r2SCAN with HSE06's shift gives a-Si<sub>0.75</sub>La<sub>0.25</sub>O<sub>x</sub>N<sub>y</sub> (N/(N+O) = 0.67) (remark: a learned potential made the glass) an index of refraction (n) for 633 nm light of 2.046. r2SCAN with HSE06's shift gives a-Zn<sub>0.72</sub>Al<sub>0.28</sub>O<sub>1.14</sub> (remark: a learned potential made the glass) an index of refraction (n) for 633 nm light of 1.871. r2SCAN with HSE06's shift predicts that amorphous Zn68Sn32 oxide (remark: a learned potential made the glass) has an index of refraction (n) for 633 nm light of 2.100. r2SCAN with HSE06's shift gives a-C<sub>38</sub>O<sub>10</sub>Si<sub>52</sub> (density 2.305 g/cm³) (remark: a learned potential made the glass; this method failed a lab check: refractive index) an index of refraction (n) for 633 nm light of 2.721.